Na2Er2B2TeO10 in P21/c | r²SCAN | highest phonon frequency ω_max 1473 cm^-1 | frequency of the highest longitudinal optical (LO) mode at the Γ point 1468 cm^-1 | average phonon frequency 443 cm^-1 | Debye temperature from the first moment of the phonon density of states 849 K | max. phononic bandgap width 213 cm^-1 | ZPVE 82.3 meV atom⁻¹